formula & space group & system & functional & result \\
\hline
ZnAu$_{2}$Sc & Fm$\bar{3}$m & - & mBEEF & formation energy -0.72 eV per atom \\
Al$_{2}$CrNb$_{3}$Si$_{2}$ & P3m1 & - & GGA-PBEsol & elastic constant C33 190.5 GPa; elastic constant C44 134.4 GPa; Poisson's ratio (Hill average) 0.320; longitudinal speed of sound in a polycrystal 6.208 km/s; transverse speed of sound in a polycrystal 3.193 km/s; elastic Debye temperature 418.3 K \\
PbSr$_{3}$S$_{4}$ & P4/mmm & - & PET-OMat-S+D3(BJ) (machine-learned potential) & formation energy -1.90 eV per atom \\
Cr3Al4Ga4 & Cm & - & GGA-PBEsol & volume 13.7 Å³ per atom \\
Co7Sn & Fm-3m & - & r²SCAN & density 9.130 g/cm³; mean distance to the nearest neighbour 2.575 Å; lattice constant a 7.284 Å; mean distance from the Sn site to its 12 nearest neighbours 2.575 Å \\
Mg3Pd4Al & I4/mmm & - & GGA-PBEsol & lowest optical phonon at the zone centre (negative if imaginary) 104.6 cm⁻¹ \\
Ru$_{8}$Si & I4/mmm & -1.2% uniaxial strain along [110] & PET-OMat-S (machine-learned potential) & energy relative to the unstrained cell 1.600 meV/atom; uniaxial stress, positive in tension -3.069 GPa \\
Al$_{4}$CuCoW$_{2}$ & R$\bar{3}$m & - & OFR2 & density of states within about 0.2 eV of the Fermi level 0.667 states/eV per atom \\